Computed values

r2SCAN gives Ca$_{2}$TiSnO$_{6}$ [R3] a density ρ of 4.46 g/cm3, an E$_{hull}$ (compound itself excluded from the hull) of 57 meV/atom and a cohesive energy of 5.83 eV atom⁻¹.

r2SCAN+rVV10 predicts that Y$_{2}$NBr$_{2}$ [P$\bar{3}$m1] has a net spin moment of 0.00 μ_B/atom.